DFT results

clean hexagonal La$_2$O$_3$(0001) slab, ordered monolayer of the sulfonic acid C4H10O3S (R-SO3H → RSO3* + H*, R = butyl, H* on a surface anion) by optB88-vdW on rev-vdW-DF2 geometries (remark: not checked against measurements; a small difference, which magnifies errors; at one density or more, includes a rearrangement of the surface) → reaction energy ΔE$_r$ per molecule inserted into the monolayer (from 2.99 to 3.74 molecules/nm², negative if downhill) -3.1 eV, reaction energy ΔE$_r$ per molecule inserted into the monolayer (from 3.74 to 4.99 molecules/nm², negative if downhill) -1.0 eV
tantalum diboride (P6/mmm), tantalum-site rhodium by PBEsol on r²SCAN geometries (remark: not checked against measurements) → defect formation energy of dissolved Rh, chemical potentials fixed by bulk Rh and bulk Ta 1.97 eV
SnO$_2$ cluster model Sn(OH)$_3$-OSn(OH)$_3$ in the intermediate state of its Sn–O bond-breaking reaction with H$_3$PO$_4$ in water, 6 further explicit waters, etchant at 1 mol/L, a path on which the metal first binds the new group; at this point: with the bond whole and a new group other than water on the metal by ωB97M-V/SMD//B3LYP-D4 → Wiberg bond order (WBO) of the tin–oxygen bond to the leaving group 0.42, partial charge on the central Sn from IAO population analysis 1.96 e, IAO atomic charge on the departing O atom -0.86 e
amorphous In-Ga-O with In:Ga = 2:1, O atom (bonded to 2 In and 1 Ga; 2.49 Å from the defect) at interstitial H (charge -1; as H on metal; nearest metals In at 1.8 Å, In at 2.0 Å, In at 2.1 Å, Ga at 3.2 Å and In at 3.5 Å) by r²SCAN (remark: not checked against measurements; a learned potential made the glass; usually not the lowest form at this charge; without the cell's charged background, about 0.2 eV higher per unit of positive charge; with the core hole its sign may differ) → initial-state contribution to the O 1s binding energy shift from the average over O atoms in the defect-free film -0.19 eV, initial-state O 1s core-level binding energy shift relative to the same atom in the defect-free structure -0.07 eV
θ-alumina, nitrogen–hydrogen complex (N$_\text{O}$–H$_\text{i}$), charge +1, spin 1/2, on the O site with 3 Al at a mean 1.79 Å, about C1 symmetry, nucleus: O with 3 Al at 1.75 to 1.89 Å, 2.6 Å from the atom with the most spin by HSE (remark: this charge is never the stable one) → ¹⁷O principal hyperfine coupling constant (smallest in magnitude) -12.5 MHz, oxygen-17 hyperfine interaction tensor eigenvalue with the middle absolute value -12.5 MHz, ¹⁷O principal hyperfine coupling constant (largest in magnitude) -41.4 MHz, A$_{iso}$^core(¹⁷O) 7.60 MHz
hydroxylated m-HfO$_2$($\bar{1}$11) with terminal and bridging OH coverages of 2.3 and 2.3 nm⁻², F atom (bonded to Ti; accepting an H bond from O; one of 2 alike) of intact adsorbed TiF4, surface coverage 0.76 nm⁻² by HSE06 ΔSCF on r²SCAN+rVV10 geometries (remark: its lab check passed, but had no case like this) → F 1s binding energy (referenced to the vacuum level of the adsorbate-free surface, calibrated to one measured line) 689.79 eV
HF on the mixed aluminum/ruthenium-terminated RuAl (110) surface by RPBE//rev-vdW-DF2 (remark: the same calculation in rev-vdW-DF2 missed its lab check) → adsorption energy, with more negative values meaning stronger binding -0.05 eV
amorphous Ga-Zn-O with Ga:Zn = 1:2, O atom (bonded to 2 Ga and 1 Zn; 3.63 Å from the defect) at interstitial H (charge -1; as a hydroxyl; nearest metals Zn at 2.3 Å, Zn at 2.4 Å, Zn at 2.4 Å, Zn at 2.7 Å and Ga at 2.9 Å) by r²SCAN (remark: not checked against measurements; a learned potential made the glass; it may ionize in a larger cell; metals trap two of the electrons, and in HSE06 such forms are almost never as stable as charge +1; includes a lasting rearrangement of the glass; without the cell's charged background, about 0.2 eV higher per unit of positive charge; with the core hole its sign may differ) → initial-state contribution to the O 1s binding energy shift from the average over O atoms in the defect-free film 0.29 eV, initial-state O 1s core-level binding energy shift relative to the same atom in the defect-free structure 0.24 eV
IGZO (P2/m), gallium-site iridium, Ga and Zn ordered in rows, charge 0, spin 1, about Cs symmetry, nucleus: O with 1 Ga at 1.86 Å, 1 Zn at 1.99 Å and 1 Ir at 2.02 Å, 2.02 Å from the atom with the most spin, mean of 2 alike by PBEsol on HSE06 geometries → Fermi contact hyperfine coupling a$_{iso}$ of ¹⁷O -20.5 MHz, ¹⁷O anisotropic hfi parameter (A∥ − a)/2 4.88 MHz, ¹⁷O quadrupole coupling constant 5.92 MHz, spin density integrated over the atom's Voronoi cell 0.138 electrons
amorphous In-Zn-O with In:Zn = 1:2, O atom (bonded to 3 In; 2.86 Å from the defect) at an O vacancy holding two H (charge 0; as two H on metals; the missing O was bonded to 2 In and 2 Zn; nearest metals Zn at 1.9 Å, In at 2.4 Å, Zn at 2.6 Å, In at 2.8 Å and Zn at 3.0 Å) by HSE06 on r²SCAN geometries (remark: such values missed their lab check; a learned potential made the glass) → ¹⁷O quadrupolar coupling constant C_Q 5.27 MHz
intermediate along the aqueous pathway breaking the Si–N bond of the Si3N4 model cluster Si(NHSiH$_3$)(OH)$_2$-NHSiH$_3$ with anionic H$_2$F$_3$⁻, 3 further explicit waters, etchant at 1 mol/L, associative path; at this point: adduct by ωB97M-V/SMD//B3LYP-D4 → Wiberg bond order (WBO) of the silicon–nitrogen bond to the leaving group 0.41, partial charge on the central Si from IAO population analysis 1.84 e, IAO atomic charge on the departing N atom -0.95 e, Wiberg bond order (WBO) of the new silicon–fluorine bond 0.48
amorphous indium gallium zinc oxide with an atomic ratio of In:Ga:Zn = 3:2:1, O atom (neighbours Ga at 1.89 Å (which has 5 O), Ga at 1.96 Å (5 O), In at 2.33 Å (5 O), In at 2.64 Å (6 O); 2.73 Å from the defect) at interstitial H (charge -1; as H on metal; nearest metals In at 1.9 Å, In at 2.2 Å, In at 2.7 Å, In at 2.8 Å and Ga at 2.9 Å) by r²SCAN ΔSCF (remark: not checked against measurements; a learned potential made the glass; usually not the lowest form at this charge; without the cell's charged background, about 0.2 eV higher per unit of positive charge) → XPS chemical shift ΔE$_b$ of the O 1s level relative to its mean in the defect-free film -0.21 eV
bixbyite yttrium oxide, silicon–vacancy complex (Si$_\text{Y}$–V$_\text{O}$), charge +1, C1 symmetry, local vibrational mode: the highest of 3 by RPBE at r²SCAN's lattice (remark: its lab check passed, but had no case like this) → harmonic vibrational wavenumber 657 cm-1
Pb_1 on clean TiN(100) by rev-vdW-DF2 (remark: the same calculation in r2SCAN+rVV10 missed its lab check on barriers; the program warned about an electronic state) → surface migration energy by the hopping mechanism, easiest direction 0.533 eV
reaction Mo(CH2CHCH2)Cp(CO)2* → Mo(CH2CCH2)Cp(CO)2* + H* on Mo(111) by rev-vdW-DF2 (remark: this method missed its lab check; the barrier may be far too high, as the path may not begin at the reactant's lowest pose) → transition-state energy relative to the adsorbed reactant 0.88 eV, transition-state energy relative to the gas-phase reactant -4.01 eV
CH$_3$C(CH)NH$_2$* dissociation to CH$_3$C(C)NH$_2$* + H* at the (111) surface of platinum by optB88-vdW//rev-vdW-DF2 (remark: not checked against measurements) → ΔE$_{rxn}$ (species adsorbed separately) -0.33 eV
(110) surface of germanium with every outermost atom terminated by a single hydrogen atom, etch step (*Ge)(*GeH)2Ge• + CF4(g) → (*Ge)(*GeH)2GeF + CF3(g) (the dangling bond taking F from CF4), 1.36 nm² surface cell by rev-vdW-DF2//r²SCAN+rVV10 (remark: not checked against measurements) → adsorption energy ΔE$_{ads}$ of the unreacted species (more negative = more strongly bound) -0.13 eV, ΔE (separated reactants → separated products) 0.70 eV, reaction energy ΔE$_r$ (free reactants to adsorbed products, desorption excluded) 0.54 eV, E$_{des}$ of the gaseous product 0.16 eV
amorphous indium gallium zinc oxide with an atomic ratio of In:Ga:Zn = 2:1:1, O atom (neighbours Zn at 1.95 Å (which has 4 O), Zn at 1.97 Å (4 O), In at 2.13 Å (6 O), In at 2.21 Å (6 O)), defect-free, melt-quenched sample 5, broadened by 1 eV, energy scale aligned to the experimental peak of ZnO by r²SCAN with half a core hole (remark: such values missed their lab check; a learned potential made the glass) → X-ray absorption onset E$_{onset}$ at the O K edge (0.25 Mb criterion) 532.07 eV, centroid energy of the O K-edge absorption spectrum between 528 and 548 eV 538.62 eV, 1st peak energy in O K-XANES (of 3 peaks) 534.7 eV, energy of the 2nd of 3 peaks in the O K-edge XANES 538.5 eV, energy position of peak 3 of 3 in the O K-edge absorption spectrum 546.9 eV
interstitial H in amorphous In-W oxide (In:W = 5:1), 165-atom sample no. 4, Fermi level at the conduction band minimum, against ½H2 by HSE06 (relaxed in HSE06) (remark: a learned potential made the glass; the activation energy is too high, to judge by measurements on In-Ga-Zn oxides) → formation plus migration energy for long-range diffusion, from the lowest-energy site, charge state +1 0.39 eV
hydroxylated (001) surface of anatase TiO$_2$ with 4.7 terminal OH groups per nm², surface Ti atom (bonded to 5 O, and to F of the adsorbate; 1.7 Å below the adsorbate-free surface's top heavy atom; Ti-O 1.89 to 2.03 Å, Ti-adsorbate F 2.07 Å) beside intact adsorbed MoF6, surface coverage 0.78 nm⁻² by r²SCAN on r²SCAN+rVV10 geometries (remark: the real surface's full reconstruction is left out; at best metastable, as a reacted form is lower) → Bader charge on Ti in the ground state 2.34 e, Bader charge of Ti with the core hole (hole charge included) 2.13 e
B3 aluminum arsenide, beryllium–beryllium complex (Be$_\text{Al}$–Be$_\text{Al}$), lowest-energy configuration for each charge state by r²SCAN (remark: not checked against measurements) → relaxation volume ΔV$_{rel}$ of the -1 charge state, Fermi energy at the valence band edge -20.8 Å³, defect relaxation volume in charge state -1 at E$_F$ = E$_{CBM}$ -17.6 Å³, biaxial strain coefficient of the defect formation energy ((001) plane, tensile positive), lowest value over all orientations, charge state -1, Fermi energy at the valence-band edge 93 meV/%, (dE_f/dε_∥)_max over orientations, (001) biaxial strain, tension positive, q = -1, E$_F$ = E$_{VBM}$ 124 meV/%, strain derivative of the defect formation energy for uniaxial stress along [110] (tensile strain positive), charge state -1, E$_F$ at the VBM, minimum over defect orientations 32 meV/%, maximum strain derivative of the defect formation energy over orientations, uniaxial tension along [110], charge state -1, Fermi level at the VBM 90 meV/%
C (Fd-3m), Pd on C's site, charge +1, spin 1/2, about C3v symmetry, nucleus: C with 4 C at 1.52 to 1.54 Å, 3.64 Å from the atom with the most spin, mean of 3 alike by r²SCAN on HSE06 geometries → spin density integrated over the atom's Voronoi cell 0.010 electrons
reaction Al(N(CH3)2)(Me-amd)* → Al(Me-amd)* + N(CH3)2* on Al-terminated Ni2Al3(10-11), Me-amd: N,N'-dimethylacetamidinate by harmonic transition-state theory on RPBE//rev-vdW-DF2 → log10(k$_f$/s⁻¹) at 200 °C 2.9, log10(k$_f$/s⁻¹) at 300 °C 4.5, log10(k$_f$/s⁻¹) at 400 °C 5.7, lg(k$_{rev}$/s⁻¹) at 300 °C, site-normalised, unit coverages 6.3
Hf/Au(111) (single adatom) by r²SCAN+rVV10 (remark: this method missed its lab check on barriers; the adatom is metastable, as it's lower once it enters or rearranges the surface) → surface migration energy by the hopping mechanism, easiest direction 0.084 eV, adatom–surface atom exchange barrier, E$_{ex}$ 0.230 eV